Simulation summary

* TaPt2 [Immm, no. 71]: AM05 N(E) within ~0.4 eV of EF 0.521 states/eV per atom